rev-vdW-DF2 run on S in place of one Al atom 2.2 Å below the Al/Rh-terminated RhAl(110) surface finished: vertical offset of S above the highest atoms of the clean substrate = -1.81 Å, S offset from the lattice site = 0.37 Å, shortest d(S–Rh) = 2.25 Å, q_Bader(S) = -0.33 e, greatest distance moved by a host atom = 0.17 Å
rev-vdW-DF2 run on one S atom filling a monovacancy 4.6 Å beneath the Pt(111) surface finished: vertical offset of S above the highest atoms of the clean substrate = -3.85 Å, S offset from the lattice site = 0.72 Å, shortest d(S–Pt) = 2.30 Å, q_Bader(S) = 0.06 e, greatest distance moved by a host atom = 0.08 Å
rev-vdW-DF2 run on one S atom filling a monovacancy 4.4 Å beneath the W(110) surface finished: vertical offset of S above the highest atoms of the clean substrate = -4.79 Å, S offset from the lattice site = 0.49 Å, shortest d(S–W) = 2.45 Å, q_Bader(S) = -0.88 e, greatest distance moved by a host atom = 0.06 Å
rev-vdW-DF2 run on S in place of one Si atom 4.2 Å below the Ru/Si-terminated CsCl-type RuSi(110) surface finished: vertical offset of S above the highest atoms of the clean substrate = -4.08 Å, S offset from the lattice site = 0.13 Å, shortest d(S–Ru) = 2.35 Å, q_Bader(S) = -0.35 e, greatest distance moved by a host atom = 0.07 Å
rev-vdW-DF2 run on one S atom filling a monovacancy 3.7 Å beneath the Cu(110) surface finished: vertical offset of S above the highest atoms of the clean substrate = -3.53 Å, S offset from the lattice site = 0.21 Å, shortest d(S–Cu) = 2.47 Å, q_Bader(S) = -0.62 e, greatest distance moved by a host atom = 0.17 Å
rev-vdW-DF2 run on TS for inward diffusion of S at Al(111), 2.0 × 10¹⁴ S atoms/cm², between the preferred adsorption site and the preferred site up to 2.15 Å below the surface finished: vertical offset of S above the highest atoms of the clean substrate = -0.61 Å, shortest d(S–Al) = 2.40 Å, q_Bader(S) = -1.88 e
rev-vdW-DF2 run on TS for inward diffusion of S at Rh(111), 1.8 sulfur atoms nm⁻², on the path linking the energetically preferred shallow (≤ 2.15 Å) and deeper (2.15–4.3 Å) subsurface positions (remark: the saddle leads to a state with a displaced host atom) finished: vertical offset of S above the highest atoms of the clean substrate = -0.27 Å, shortest d(S–Rh) = 2.12 Å, q_Bader(S) = -0.19 e
rev-vdW-DF2 run on S in place of one Ni atom 3.4 Å below the ferromagnetic Ni(100) surface finished: vertical offset of S above the highest atoms of the clean substrate = -3.61 Å, S offset from the lattice site = 0.21 Å, shortest d(S–Ni) = 2.29 Å, q_Bader(S) = -0.51 e, change in the slab's magnetic moment = -1.6 μB, greatest distance moved by a host atom = 0.06 Å
rev-vdW-DF2 run on substitutional S on one Si site 1.9 Å below the Si-terminated PtSi(011) surface, indices refer to a cell with b < a < c (remark: metastable, as a structure with a displaced host atom lies over 1 eV lower) finished: vertical offset of S above the highest atoms of the clean substrate = -1.63 Å, S offset from the lattice site = 0.29 Å, shortest d(S–Pt) = 2.40 Å, shortest d(S–Si) = 2.82 Å, q_Bader(S) = -0.30 e, greatest distance moved by a host atom = 0.24 Å
rev-vdW-DF2 run on one sulfur atom incorporated on the tungsten sublattice of tetragonal WSi2 at 5.1 Å below the silicon-terminated (112) face, S moves off-site on relaxation finished: vertical offset of S above the highest atoms of the clean substrate = -5.16 Å, S offset from the lattice site = 0.87 Å, shortest d(S–Si) = 2.25 Å, shortest d(S–W) = 2.60 Å, q_Bader(S) = -1.32 e, greatest distance moved by a host atom = 0.30 Å
rev-vdW-DF2 run on S in place of one Cu atom 1.0 Å below the Al-terminated θ-CuAl2(001) surface, S relaxes off the site finished: vertical offset of S above the highest atoms of the clean substrate = 1.04 Å, S offset from the lattice site = 2.01 Å, shortest d(S–Al) = 2.50 Å, q_Bader(S) = -1.58 e, greatest distance moved by a host atom = 0.09 Å
rev-vdW-DF2 run on transition state for diffusion of S into the Si-terminated tetragonal MoSi2(112) surface, 1.2 × 10¹⁴ S atoms/cm², between the preferred adsorption site and the preferred site up to 2.15 Å below the surface (remark: the saddle leads to a state with a displaced host atom) finished: vertical offset of S above the highest atoms of the clean substrate = -1.80 Å, shortest d(S–Si) = 2.22 Å, shortest d(S–Mo) = 2.26 Å, q_Bader(S) = -1.31 e